DFT results

At the PBEsol level, a nitrogen adatom on tungsten (211) (remark: not checked against measurements) shows an adsorption energy relative to the free atom (negative = bound) of -7.219 eV.

At the rev-vdW-DF2 level, an isolated P adatom on clean m-HfO2(-111) (remark: not checked against measurements) shows an adsorption energy relative to the free atom (negative = bound) of -1.996 eV.

According to RPBE, a single Mn adatom on Ti(0001) with both in-plane lattice constants reduced by 1.5% (remark: the same calculation in r2SCAN+rVV10 missed its lab check on metal adatoms; the adatom is metastable, as it's lower once it enters or rearranges the surface; functionals disagree on its spin) has an adsorption energy relative to the free atom (negative = bound) of -2.833 eV.

At the r²SCAN+rVV10 level, a tungsten adatom on magnesium (0001) (remark: this method missed its lab check on metal adatoms; the adatom is metastable, as it's lower once it enters or rearranges the surface) shows an adsorption energy relative to the free atom (negative = bound) of -2.396 eV.

At the r²SCAN+rVV10 level, a single Ni adatom on bare CoSi2(111), ending in a Si-Co-Si trilayer (remark: this method missed its lab check on metal adatoms) shows an adsorption energy relative to the free atom (negative = bound) of -5.747 eV.

According to RPBE, a single Au adatom on Pt(111) under 3% of biaxial compression (remark: the same calculation in r2SCAN+rVV10 missed its lab check on metal adatoms; the adatom is partly embedded, or the surface buckles under it; probably depends on the cell's size) has an adsorption energy relative to the free atom (negative = bound) of -2.132 eV.

At the PBEsol level, a chromium adatom on rhodium (111) (remark: the same calculation in r2SCAN+rVV10 missed its lab check on metal adatoms; functionals disagree on its spin) shows an adsorption energy relative to the free atom (negative = bound) of -3.593 eV.

According to r²SCAN+rVV10, a single Sn adatom on Ag(100) (remark: this method missed its lab check on metal adatoms) has an adsorption energy relative to the free atom (negative = bound) of -3.513 eV.

According to rev-vdW-DF2, an isolated Ta adatom on a 1T-HfS2 monolayer (remark: the same calculation in r2SCAN+rVV10 missed its lab check on metal adatoms) has an adsorption energy relative to the free atom (negative = bound) of -5.473 eV.

According to RPBE, a single W adatom on a coherently strained Ti bilayer on a substrate of Ta(110) (remark: the same calculation in r2SCAN+rVV10 missed its lab check on metal adatoms; the added element's arrangement is assumed) has an adsorption energy relative to the free atom (negative = bound) of -5.297 eV.

According to r²SCAN+rVV10, an isolated Ti adatom on Cu(100) under 1.5% biaxial tensile strain (remark: this method missed its lab check on metal adatoms) has an adsorption energy relative to the free atom (negative = bound) of -3.485 eV.

At the r²SCAN+rVV10 level, an adsorbed Fe monomer on TiN(111) with a full NH overlayer that continues the N sublattice (remark: this method missed its lab check on metal adatoms; an idealized termination) shows an adsorption energy relative to the free atom (negative = bound) of -2.871 eV.